BaMn₂Al₂O₆ [#121] / PBE+U / largest spin moment on one atom 4.590 μB